Compound, System, Theory, Remark, ⁷¹Ga QCC (C_Q) [MHz]
amorphous InGaO_x (In/Ga = 3/1), "Ga atom (bonded to 4 O; 3.43 Å from the defect) at an O vacancy holding one H (charge +1; as H on metal; the missing O was bonded to 2 In and 2 Ga; nearest metals Ga at 1.9 Å, In at 2.3 Å, Ga at 2.4 Å, In at 2.5 Å and Ga at 3.4 Å)", LAK on r2SCAN geometries, such values missed their lab check; a learned potential made the glass; the structure isn't a minimum in HSE06; includes a lasting rearrangement of the glass, 14.0
amorphous Ga-Zn oxide (Ga:Zn = 1:1), "Ga atom (bonded to 4 O at 1.81 to 1.87 Å), defect-free, quenched sample 4", HSE06 on r2SCAN geometries, such values missed their lab check; a learned potential made the glass, 7.5
amorphous In-Ga-Zn-O (In:Ga:Zn = 2:1:2), "Ga atom (bonded to 4 O; 3.73 Å from the defect) at an O vacancy holding two H (charge 0; as two H on metals; the missing O was bonded to 1 In, 1 Ga and 1 Zn; nearest metals Ga at 1.7 Å, Zn at 2.1 Å, In at 2.2 Å, Zn at 3.4 Å and Ga at 3.5 Å)", LAK on r2SCAN geometries, such values missed their lab check; a learned potential made the glass, 25.0
amorphous In-Ga-Zn-O (In:Ga:Zn = 5:1:6), "Ga atom (bonded to 4 O; 2.71 Å from the defect) at interstitial H (charge +1; as a hydroxyl; nearest metals In at 2.5 Å, In at 2.6 Å, In at 2.7 Å, Ga at 2.7 Å and Zn at 3.0 Å)", HSE06 on r2SCAN geometries, "such values missed their lab check; a learned potential made the glass; the sign means little, as η is near 1", 18.0